* Ge4Se3S (P-1), B_Se defect, an ordered alloy, on the 2i site with 3 Ge neighbours at a mean 2.56 Å: DFT-HSE06 (remark: this charge state isn't settled) distance from the B atom to its nearest neighbour, Ge (charge -1) 2.07 Å, displacement of the B atom from the lattice site (charge -1) 0.29 Å, distance from the B atom to its nearest neighbour, Ge (charge -3) 2.10 Å, displacement of the B atom from the lattice site (charge -3) 0.22 Å